Simulation summary

| Crystal | System | Method | Remark | Result |
|---|---|---|---|---|
| InGaZnO4 in a low-density amorphous state at 4.75 g/cm³ | O atom (neighbours Ga at 1.86 Å (which has 4 O), Zn at 1.96 Å (4 O), In at 2.10 Å (4 O); 3.12 Å from the defect) at an O vacancy (charge +1; the missing O was bonded to 2 In and 1 Ga; nearest metals Ga at 1.9 Å, In at 2.0 Å, In at 2.5 Å, Ga at 3.3 Å and In at 3.7 Å) | LAK on r²SCAN geometries | a learned potential made the glass; this form is never the stable one in HSE06 | spin-up minus spin-down s-electron count in the atomic PAW sphere 0.005 electrons; p contribution to the atom's net spin in its projector augmented-wave (PAW) sphere 0.056 electrons |
| a-In-Ga-O (cation ratio In:Ga = 1:5) | O atom (neighbours Ga at 1.88 Å (which has 4 O), Ga at 1.95 Å (6 O), In at 2.08 Å (5 O); H at 2.21 Å; 2.21 Å from the defect) at an O vacancy holding two H (charge +1; as two H on metals; the missing O was bonded to 1 In and 3 Ga; nearest metals Ga at 2.1 Å, Ga at 2.3 Å, In at 2.3 Å, Ga at 2.9 Å and In at 3.6 Å) | HSE06 on r²SCAN geometries | a learned potential made the glass; the structure isn't a minimum in HSE06; this form is never the stable one in HSE06 | spin-up minus spin-down s-electron count in the atomic PAW sphere 0.004 electrons; p contribution to the atom's net spin in its projector augmented-wave (PAW) sphere 0.077 electrons |
| a-In-Zn-O (cation ratio In:Zn = 1:3) | O atom (neighbours Zn at 1.97 Å (which has 4 O), Zn at 2.07 Å (5 O), In at 2.17 Å (6 O), In at 2.24 Å (6 O); H at 2.12 Å; 2.12 Å from the defect) at interstitial H (charge 0; as H on metal; nearest metals Zn at 1.7 Å, Zn at 2.1 Å, Zn at 2.8 Å, Zn at 3.0 Å and Zn at 3.1 Å) | LAK on r²SCAN geometries | a learned potential made the glass; the structure isn't a minimum in HSE06; this form is never the stable one in HSE06 | spin-up minus spin-down s-electron count in the atomic PAW sphere 0.007 electrons; p contribution to the atom's net spin in its projector augmented-wave (PAW) sphere 0.112 electrons |
| amorphous In-Ga-Zn-O (In:Ga:Zn = 1:1:2) | In atom (neighbours O at 2.11, 2.16, 2.20, 2.25, 2.25 and 2.26 Å; nearest metal Zn at 3.03 Å; 4.66 Å from the defect) at an O vacancy (charge +1; the missing O was bonded to 1 In, 1 Ga and 2 Zn; nearest metals Ga at 1.7 Å, Zn at 2.2 Å, In at 2.4 Å, Zn at 2.9 Å and Ga at 3.2 Å) | HSE06 on r²SCAN geometries | a learned potential made the glass; this form is never the stable one in HSE06 | spin-up minus spin-down s-electron count in the atomic PAW sphere 0.002 electrons; p contribution to the atom's net spin in its projector augmented-wave (PAW) sphere 0.002 electrons; local d spin magnetization in the PAW sphere 0.001 electrons |